DFT results

At the PBEsol level, Mo<sub>4</sub>Al<sub>3</sub>Pt in Cmm2 (remark: without LO-TO splitting) shows a top zone-centre optical mode of 384 1/cm.